Compound	Symmetry	Case	Method	Remark	Result
SiO2	P42/mnm	rutile-type structure, in tension along [100], other stresses relaxed	DFT (r2SCAN)	past the first instability in r2SCAN	[010] lateral strain at a longitudinal tensile strain of 12.5% -2.5 %; [010] lateral strain at a longitudinal tensile strain of 15% -2.4 %; [010] lateral strain at a longitudinal tensile strain of 17.5% -2.3 %; [010] lateral strain at a longitudinal tensile strain of 20% -2.0 %; [010] lateral strain at a longitudinal tensile strain of 22.5% -1.7 %; [010] lateral strain at a longitudinal tensile strain of 25% -1.3 %
PtAl2	Fm-3m	fluorite-type structure, under a constant hydrostatic pressure of 8 GPa, in tension along [111], other stresses relaxed, stress and strain counted from the hydrostatic state	DFT (r2SCAN)	past the first instability in r2SCAN	[1-10] lateral strain at a longitudinal tensile strain of 10% -3.7 %; [1-10] lateral strain at a longitudinal tensile strain of 12.5% -4.6 %; [1-10] lateral strain at a longitudinal tensile strain of 15% -5.5 %; [1-10] lateral strain at a longitudinal tensile strain of 17.5% -6.3 %; [1-10] lateral strain at a longitudinal tensile strain of 18.8% -6.7 %; [1-10] lateral strain at a longitudinal tensile strain of 20% -7.2 %
hexagonal molybdenum disulphide	P63/mmc	2H polytype, [10-10] uniaxial tension, all other stress components zero	r²SCAN+rVV10	-	lateral strain normal to both the tensile axis and [-12-10] at 30% elongation -4.1 %
tetragonal tantalum trialuminide	I4/mmm	D0₂₂ structure, compressive loading in the [110] direction, remaining stresses relaxed	DFT (r2SCAN)	past the first instability in r2SCAN	transverse strain ε_[001] under an applied compressive strain of 14% 2.5 %; transverse strain ε_[001] under an applied compressive strain of 16% 2.8 %; transverse strain ε_[001] under an applied compressive strain of 18% 3.2 %; transverse strain ε_[001] under an applied compressive strain of 20% 3.5 %; transverse strain ε_[001] under an applied compressive strain of 22% 3.8 %; transverse strain ε_[001] under an applied compressive strain of 24% 4.1 %
ZrS2	P-3m1	1T polytype, in tension along [0001], other stresses relaxed	r²SCAN+rVV10	-	[2-1-10] lateral strain at a longitudinal tensile strain of 1% 0.0 %; [2-1-10] lateral strain at a longitudinal tensile strain of 2.5% -0.1 %; [2-1-10] lateral strain at a longitudinal tensile strain of 5% -0.1 %; [2-1-10] lateral strain at a longitudinal tensile strain of 7.5% -0.2 %; [2-1-10] lateral strain at a longitudinal tensile strain of 8.8% -0.2 %; [2-1-10] lateral strain at a longitudinal tensile strain of 10% -0.2 %
cubic cobalt	Fm-3m	tensile axis ∥ [111], all other σij = 0	DFT (PBEsol)	past the first instability in PBEsol	[1-10] lateral strain at a longitudinal tensile strain of 27.5% -3.1 %; [1-10] lateral strain at a longitudinal tensile strain of 30% -3.3 %; [1-10] lateral strain at a longitudinal tensile strain of 32.5% -3.4 %
BN	P63mc	wurtzite structure, in tension along [2-1-10], other stresses relaxed	DFT (r2SCAN)	-	[0001] lateral strain at a longitudinal tensile strain of 1% 0.0 %; [0001] lateral strain at a longitudinal tensile strain of 2.5% -0.1 %; [0001] lateral strain at a longitudinal tensile strain of 5% -0.2 %; [0001] lateral strain at a longitudinal tensile strain of 7.5% -0.4 %; [0001] lateral strain at a longitudinal tensile strain of 10% -0.5 %; [0001] lateral strain at a longitudinal tensile strain of 12.5% -0.6 %
cubic trinickel silicide	Pm-3m	L12-ordered, fully relaxed [100] tensile test	DFT (r2SCAN)	run without spin, though a magnetic state lies lower at the highest stress; past the first instability in r2SCAN	lateral strain normal to both the tensile axis and [010] at 20% elongation -4.0 %; lateral strain normal to both the tensile axis and [010] at 22.5% elongation -4.3 %; lateral strain normal to both the tensile axis and [010] at 25% elongation -4.6 %; lateral strain normal to both the tensile axis and [010] at 27.5% elongation -4.9 %; lateral strain normal to both the tensile axis and [010] at 30% elongation -5.1 %; lateral strain normal to both the tensile axis and [010] at 32.5% elongation -5.4 %
tetragonal titania	P42/mnm	rutile structure, uniaxial tensile stress along [001]	DFT (r2SCAN)	past the first instability in r2SCAN	lateral strain normal to both the tensile axis and [100] at 1% elongation -0.3 %; lateral strain normal to both the tensile axis and [100] at 2.5% elongation -0.9 %; lateral strain normal to both the tensile axis and [100] at 5% elongation -1.7 %; lateral strain normal to both the tensile axis and [100] at 7.5% elongation -2.5 %; lateral strain normal to both the tensile axis and [100] at 10% elongation -3.2 %; lateral strain normal to both the tensile axis and [100] at 12.5% elongation -3.9 %
cubic rhodium metal	Fm-3m	tensile axis ∥ [211], all other σij = 0	DFT (r2SCAN)	run without spin, though a magnetic state lies lower at the highest stress; past the first instability in r2SCAN	lateral strain normal to both the tensile axis and [01-1] at 10% elongation -2.3 %; lateral strain normal to both the tensile axis and [01-1] at 12.5% elongation -3.0 %; lateral strain normal to both the tensile axis and [01-1] at 15% elongation -3.9 %; lateral strain normal to both the tensile axis and [01-1] at 17.5% elongation -4.8 %
germanium	Fd-3m	ordered substitutional alloy with Sn occupying 1/16 of the Ge sites, cell formula Ge15Sn, SG R3m, charge 0, tensile axis [111], other σij = 0	DFT (r2SCAN)	-	[1-10] lateral strain at a longitudinal tensile strain of 15% -1.3 %; [1-10] lateral strain at a longitudinal tensile strain of 17.5% -1.5 %; [1-10] lateral strain at a longitudinal tensile strain of 20% -1.7 %